gallium nitride (space group No. 194) | HSE06@PBE | calculated minimum direct energy gap 2.833 eV [experiment: GaN (hexagonal, P63mc): band gap 3.4 eV]
IrMoO5 (space group Amm2), -2.4% biaxial strain in the (001) plane | DFT-PBEsol | V/N 12.4 A^3/atom